First-principles data

[PET-OMAD-S (machine-learned potential)] InGa₃PBiSb₂ (No. 8): formation enthalpy = -0.07 eV/atom
[DFT (PBE)] rutile germania (No. 136), neutral missing oxygen atom (v_O), 24-atom cell: average outward breathing displacement of the defect's nearest neighbours = -0.036 Å, largest displacement magnitude among host-lattice atoms = 0.101 Å
[PET-MAD-S 1.6 (machine-learned potential)] AgIn(112̄0) (No. 187), 6.3 Å film: surface formation energy = 0.56 J/m2
[SevenNet-l3i5 (machine-learned potential)] Cu2InScO4 (P-3m1), neutral Sc vacancy, 32-atom cell, from the pure elements: formation enthalpy = 10.43 eV
[hybrid DFT (HSE06)] MgO (R-3m), neutral O vacancy, under -2.4% of biaxial strain in the (111) plane, 32-atom cell: calculated widest gap in the density of states around EF = 4.304 eV, calculated electronic gap between occupied and empty levels = 4.304 eV [lab value: undoped MgO (Fm-3m): band gap = 8.0 eV (probably optical gap)]
[MACE-MPA-0 (machine-learned potential)] AgCuI₂ (No. 156): volume = 32.0 Å^3/atom
[DFT (PBE)] zinc blende yttrium mononitride, neutral missing yttrium atom (v_Y), 32-atom cell, Y-rich: formation enthalpy = 8.78 eV
[hybrid DFT (HSE06)] Al₆C₃N₂ (No. 166), neutral missing nitrogen atom (v_N), 33-atom cell: calculated electronic gap between occupied and empty levels = 0.000 eV, max. atomic spin moment ms = 0.035 μ_B
[DFT (PBE)] cobalt(III) fluoride(101̄0) (No. 167), 4.4 Å film (remark: not the ground state): calculated Eg = 0.22 eV
[DFT (PBE)] nickel(111), 4.0 Å film: density of states within about 0.2 eV of the Fermi energy = 1.738 states/eV per atom, degree of spin polarisation around EF = -79.54 %, max. atomic spin moment ms = 0.711 μ_B
[AM05] macedonite (PTO), indium on the lead site (In_Pb), 25% In: total spin moment per cell = 0.969 μ_B, max. atomic spin moment ms = 0.164 μ_B
[DFT (PBEsol)] In2Ga3AlN6 (Cm), neutral Ga vacancy (site 3 of 3), 24-atom cell, from the pure elements: formation enthalpy = 7.39 eV